DFT results

We ran r²SCAN+rVV10 on the band of the Hf-O stretch of OH bonded to Hf (the higher in wavenumber of 2 such; one mode per cell) at the reacting site after the step Hf-O-H* + SiCl4 → Hf-O-SiCl3* + HCl (earlier: HfCl4 binds at O-H and loses Cl as HCl, then H2O replaces the grafted group's Cl with OH, releasing HCl (three times)) on α-cristobalite SiO2(101) with 4.9 single silanols per nm² (1.6 nm² cell) (remark: such values missed their lab check in r2SCAN+rVV10; the product may have lower forms) and found that its harmonic vibrational wavenumber ν̃ is 633 cm^-1. When Ta_Hf-H_i in monoclinic HfO2 (charge 0, C1 symmetry, local vibrational mode: the 3rd highest of 3) is calculated with RPBE at r²SCAN's lattice, the ω_harm is 1006 cm^-1.